formula	system	method	remark	log10(R_W(110)/R_Si3N4) for uptake at 150 °C	log10(R_W(110)/R_Si3N4) for uptake at 250 °C	log10(R_W(110)/R_Si3N4) for uptake at 350 °C
bare W(110) versus amorphous Si3N4 with 4.3 NH2 and 4.3 NH per nm²	initial uptake of SiH3(NSi2H6) after the inhibitor (dimethylamino)trimethylsilane (100 Pa; a full layer wherever it stays), at 10 Pa precursor	transition-state theory on optB88-vdW//r²SCAN+rVV10 (no better than guessing on published processes)	r2SCAN+rVV10 missed its lab check on sticking probabilities; first steps on ideal surfaces, not a film's selectivity; one patch of a glass that a learned potential made; the slab has a lower form; this approach missed its lab check on selectivity; uptake on Si3N4 may be too low; uptake on W(110) may be too high	8.4	7.8	7.4